Computed values

Crystal, Symmetry, System, Method, Remark, Result
Bi₆Te₂S, #164, -, r2SCAN+rVV10, -, shear modulus G 19 GPa; Young's modulus 47 GPa
Ba₂VN₃, #64, -, r2SCAN meta-GGA, -, magnetic moment 0.00 Bohr magnetons per atom
KWO₃, #201, (111)-oriented surface, r2SCAN meta-GGA, -, ionization potential (IP) 3.42 eV
NiVTcO7, R-3, (0001) surface, "HSE06, as a correction to r2SCAN+U+rVV10", -, "ionization energy (HSE06) 9.57 eV; EA (HSE06, most stable surface) 6.20 eV"
Ac₆Zn₄O₁₃, #8, -, r2SCAN+U, -, E_f -2.93 eV/atom
Zr10C5As6, R-3m, -, r2SCAN meta-GGA, -, shear modulus G 95 GPa; Young's modulus 238 GPa
CsTbMgTe₃, #63, -, r2SCAN+rVV10, -, mean atomic volume 37.3 A^3/atom
K3BiO3, P213, -, r2SCAN meta-GGA, -, mean atomic volume 21.0 A^3/atom
IrTa₃Sb₁₂O₃₂, #1, -, r2SCAN meta-GGA, -, crystal density 7.11 g/cc; atomization energy per atom 4.92 eV/atom
Li₁₂Nb₂Sb₂O₁₅(O₂), #8, -, HSE06 hybrid DFT, -, magnetic moment 0.00 Bohr magnetons per atom
WC-type ZrSe, P-6m2, -, r2SCAN meta-GGA, -, magnetic moment 0.00 Bohr magnetons per atom
Mg₃HgB₆O₁₃, #160, -, r2SCAN meta-GGA, -, mean atomic volume 9.4 A^3/atom
TaVBC, #63, -, DFT (PBEsol), -, bulk modulus B0 308 GPa
Nb₄AuC₃, #194, -, r2SCAN meta-GGA, -, magnetic moment 0.00 Bohr magnetons per atom
Zr₄SnC₃, #194, (101̄2)-oriented surface, r2SCAN meta-GGA, -, work function Φ 3.41 eV
NaAlP₂S₆, #5, -, r2SCAN+rVV10, -, crystal density 2.44 g/cc; atomization energy per atom 3.79 eV/atom
LiRhCdSn, #216, (111)-oriented surface, RPBE, "on the Cd side of (111), next to Rh", dissociative chemisorption energy of H₂ with fragments on neighbouring sites at the RPBE level -0.13 eV
Zr₂TiN₄, #227, -, r2SCAN meta-GGA, -, shear modulus G 108 GPa; Young's modulus 279 GPa
TiTa2N2, R-3m, (01-15) surface, r2SCAN meta-GGA, -, E_surf 1.90 J/m²
Ta₃NbN₄, #189, (224̄1)-oriented surface, r2SCAN meta-GGA, -, E_surf 2.87 J/m²
MgHf₂TiN₄, #123, (001)-oriented surface, r2SCAN meta-GGA, -, E_surf 1.57 J/m²
Nb₂Si₃Te, #99, -, r2SCAN meta-GGA, -, shear modulus G 107 GPa; Young's modulus 255 GPa
CuAg₅, #189, (112̄1)-oriented surface, the study of adsorption in HSE06 (starting from r2SCAN's structures), on one of two sides that nearly tie, HSE06 ΔE_ads(H) 0.03 eV; HSE06 adsorption energy of H relative to that of CO 0.62 eV
AgMg₈Hg₇Te₁₆, #81, -, r2SCAN meta-GGA, -, E_f -0.59 eV/atom